With r²SCAN, we obtain for L12-ordered Au$_{3}$Ag (remark: doubtful: it includes the strain energy of another functional's geometry) an energy of mixing from Au and Ag in the Fm-3m structure of -62.65 meV/atom.
With PET-OMat-S (machine-learned potential), we obtain for L10 AgAu (space group P4/mmm) an energy of mixing from Au and Ag in the Fm-3m structure of -73.76 meV/atom.